{"compound": "reaction HCOOH* → HCO* + OH* on Ru(10-15) precovered with 2.4 Me-amd per nm²", "system": "1.69 nm² cell, Me-amd: N,N'-dimethylacetamidinate", "method": "harmonic transition-state theory on rev-vdW-DF2", "remark": "this method missed its lab check on clean surfaces' barriers", "log10 of the forward rate coefficient in s⁻¹ at 200 °C": 9.9, "log10 of the forward rate coefficient in s⁻¹ at 300 °C": 10.2, "log10 of the forward rate coefficient in s⁻¹ at 400 °C": 10.5}